Simulation summary

TiNbO$_4$ (space group Cmmm, orthorhombic) / DFT-PBEsol / density of states N(E) averaged over approximately E$_F$ ± 0.2 eV 0.560 states/eV per atom
BaCu2Se2 (space group I4/mmm), neutral Se interstitial, 25-atom cell, from the pure elements / PET-MAD-S 1.6+D3(BJ) (machine-learned potential) / ΔE$_f$ 1.77 eV
AlSb (space group F-43m), (110) surface, 17.6 Å film / DFT (LDA) / theoretical band gap E$_g$ 0.65 eV; vs expt.: bulk AlSb (zincblende, F-43m): band gap 1.6 eV (0 K)
ScAuGe(11$\bar{2}$0) (space group P6$_3$mc, hexagonal), thickness t = 4.3 Å / rev-vdW-DF2 / theoretical band gap E$_g$ 0.00 eV
SnPtTe$_4$, thin (110)-oriented layer, around 11 Å thick, {100} surface in the parent cubic setting, substitutional Ti on the outermost Pt sites / DFT-HSE06 / theoretical minimum direct band gap 1.016 eV
In$_2$AlAs$_2$Sb (space group P3m1, trigonal) / DFT-PBEsol (remark: without LO-TO splitting) / highest optical phonon frequency at Γ 306 cm⁻¹
rutile GeO2 (space group P42/mnm), neutral Ge vacancy, 24-atom cell / mBJ / total spin magnetic moment of the cell 4 Bohr magnetons / highest spin moment of any atom 0.644 Bohr magnetons
Ca6N2BiSb (space group Fm-3m) / optB88-vdW / heat of formation -1.24 eV atom⁻¹
RbC$_8$ (space group P6/mmm, hexagonal) / DFT (LDA) / B$_0$ 112 GPa
SnSSe (space group Cm), sheet, 2 layers / PBE+D3(BJ) (remark: doubtful) / IP 5.92 eV
CaTiB4C4 (space group P4/m), neutral Ti vacancy, 40-atom cell / DFT-PBEsol / density of states N(E) averaged over approximately E$_F$ ± 0.4 eV 0.168 states/eV per atom
3R-MoS$_2$ (space group R3m, rhombohedral), freestanding sheet, 1 ML / DFT-PBEsol / theoretical band gap E$_g$ 1.81 eV